Calculated properties

According to r²SCAN+rVV10, Sr₂CaMg₃ (P4/mmm) has a ΔE_f of -0.06 eV/atom.

According to r2SCAN meta-GGA, CoRh2S4 (Fd-3m) has a ΔE_f of -0.56 eV/atom.

According to WC, Co₈P₈Te₅Se₃ (P1) (remark: doubtful: it includes the strain energy of another functional's geometry) has a ΔE_f of -0.37 eV/atom.

According to r2SCAN meta-GGA, Ta₂Mo₄RuIr (Pmmm) has a ΔE_f of -0.15 eV/atom.

At the DFT (PBEsol) level, RuPSe (P2₁/c) shows a ΔE_f of -0.54 eV/atom.

At the SevenNet-0 (machine-learned potential) level, HfZrTiTe₄Se₂ (Cm) (remark: doubtful: it includes the strain energy of another functional's geometry) shows a ΔE_f of -0.97 eV/atom.

According to r²SCAN+rVV10, Hf₃ZrS₈ (R-3m) (remark: doubtful: it includes the strain energy of another functional's geometry) has a ΔE_f of -1.87 eV/atom.

At the DFT-LDA level, Ti₂Ge (I4/mmm) (remark: doubtful: it includes the strain energy of another functional's geometry) shows a ΔE_f of -0.67 eV/atom.

At the BLYP level, V₂FeS₄ (C2/m) (remark: doubtful) shows a ΔE_f of -0.80 eV/atom.

At the BEEF-vdW level, Hf₂Sn₂S₅Se₃ (Pm) shows a ΔE_f of -0.94 eV/atom.

According to DFT (PBEsol), Rb4NiO4 (C2/m) has a ΔE_f of -1.08 eV/atom.

At the DFT (PBEsol) level, Sr₁₂AgPt₃ (R-3) shows a ΔE_f of -0.39 eV/atom.

At the DFT (PBEsol) level, LaY3Sb3Bi (Immm) shows a ΔE_f of -1.13 eV/atom.

According to optPBE-vdW, Cd₄HgO₅ (C2/m) (remark: doubtful: it includes the strain energy of another functional's geometry) has a ΔE_f of -0.99 eV/atom.

At the rVV10 level, an atomically thin sheet of Sn₅S₈Se₂ (C2/m) (1-layer-thick film) shows a ΔE_f of -0.36 eV/atom.

At the HSE06 hybrid DFT level, Ag₃BiTe₄ (Pmn2₁) (remark: doubtful: it includes the strain energy of another functional's geometry) shows a ΔE_f of -0.07 eV/atom.

According to SevenNet-l3i5 (machine-learned potential), TaW₇As₈ (Cm) has a ΔE_f of -0.08 eV/atom.

According to HSE06 hybrid DFT, Ca₂Cu₃Al (P6₃/mmc) has a ΔE_f of -0.17 eV/atom.

According to r²SCAN+SOC, Ba2Sr2Bi2S (I4/mmm) has a ΔE_f of -1.50 eV/atom.

According to DFT (PBEsol), Ti4CO3 (Pm-3m) has a ΔE_f of -2.17 eV/atom.

According to BEEF-vdW, Ti₃MoRu₂ (P4/mmm) (remark: doubtful: it includes the strain energy of another functional's geometry) has a ΔE_f of -0.52 eV/atom.

At the r2SCAN meta-GGA level, FrRbK₂Br₂Cl₂ (P2/m) shows a ΔE_f of -2.12 eV/atom.

At the r2SCAN meta-GGA level, Al3BN2P2 (P3m1) shows a ΔE_f of -0.78 eV/atom.

At the PBEsol+D3 level, BiTeS (C2/m) (remark: doubtful: it includes the strain energy of another functional's geometry) shows a ΔE_f of -0.30 eV/atom.

According to r²SCAN+D3(BJ)-ATM+SOC, PtB (platinum monoboride) (I4/mmm) has a ΔE_f of -0.17 eV/atom.

At the MACE-MPA-0 (machine-learned potential) level, Al₉Ni₄Pt₂ (R3) shows a ΔE_f of -0.72 eV/atom.

According to BLYP, Ti₆C₃SO (C2) has a ΔE_f of -1.37 eV/atom.

According to r2SCAN meta-GGA, Sr2Pt2Sb3As (Amm2) has a ΔE_f of -0.87 eV/atom.

According to PET-OMAD-S (machine-learned potential), MoRu₆Al₅ (Immm) has a ΔE_f of -0.59 eV/atom.

According to r²SCAN+rVV10, Ta₂VSi₂ (P4/mbm) (remark: doubtful: it includes the strain energy of another functional's geometry) has a ΔE_f of -0.59 eV/atom.

At the PET-OMAD-S+D3(BJ) (machine-learned potential) level, Ba₈Pd₄Te₃S (C2/m) shows a ΔE_f of -0.97 eV/atom.

At the BLYP level, Zr₃Ti₃CoSeS (P-6) (remark: doubtful: it includes the strain energy of another functional's geometry) shows a ΔE_f of -0.69 eV/atom.